Cu2 Ge1 P1 Sc1 (I4mm)
functional: PET-OMat-S (machine-learned potential)
volume: 15 Å³ per atom

C3H3BrN2O3 (P21/m), P = 2 GPa
functional: r2SCAN+rVV10
theoretical band gap: 3.1 eV

Ge2 Hf2 P1 Ti1 Zr3 (Amm2), ordering with Amm2 symmetry, 33% of pairs unlike
functional: r2SCAN meta-GGA
density of states within about 0.4 eV of the Fermi level: 0.401 states/eV per atom
energy relative to the Amm2 order with 67% unlike pairs: 3.743 meV/atom

Ge1 O5 Sc2 (C2/c), +2% [010] uniaxial strain, lateral dimensions fixed
functional: DD-r2SCANH
theoretical band gap: 7.4 eV

Cu1 In1 Ir1 Zr1 (F-43m)
functional: r2SCAN meta-GGA
bulk modulus: 166 GPa

Au1 K1 O8 S2 (P-1)
functional: DFT (PBEsol)
theoretical smallest direct gap: 2.049 eV

BeCdSiO4 (I-4)
functional: HSE06 hybrid DFT
bulk modulus: 122 GPa

MgNa2SnS4 (P-42m), on the lattice of MgAg2SnS4
functional: HSE06 hybrid DFT
mean electron effective mass: 0.32 electron masses

Cd2 S1 Se3 Zn2 (P-421m), at the lattice parameters of Mg2Zn2SSe3
functional: DFT (PBEsol)
onset of strong absorption (10 per μm): 2.685 eV
reflectance at 589 nm: 23.92 %
refractive index at 589 nm: 2.888
extinction coefficient at 589 nm: 0.261
refractive index at 193 nm: 1.945
extinction coefficient at 193 nm: 2.005

Pd3 Te8 (R-3)
functional: r2SCAN meta-GGA
lattice constant a: 9.497 Å
lattice constant c: 10.81 Å
density: 7.910 g/cm³
mean distance to the nearest neighbour: 2.690 Å
shortest distance from Te to its first shell of neighbours: 2.673 Å
longest distance from Te to its first shell of neighbours: 3.197 Å

Al1 Ge1 P1 S1 (P3m1)
functional: LDA+SOC
mean electron effective mass: 0.51 electron masses

Co7 Ir5 (P3m1)
functional: PBEsol+DMFT
remark: not the ground state
largest lasting moment of a d shell in the paramagnet: 0.879 μB
largest instantaneous moment of a d shell: 1.649 μB
mass enhancement of the quasiparticles: 2.018